Simulation summary

half-Heusler YPdSb / the relaxation of a second structure type (r2SCAN) / uncorrected DFT energy gap in the PbFCl structure type: 0.00 eV